Crystal, Case, Theory, Remark, ⁶⁷Zn NMR quadrupolar coupling parameter C_Q [MHz], Electric field gradient asymmetry parameter
amorphous InGaZnO4 generated with a cooling rate of 270 K/ps, "Zn atom (bonded to 4 O at 1.91 to 2.16 Å), defect-free, quenched sample 5", r²SCAN, such values missed their lab check; a learned potential made the glass, 18.7, 0.02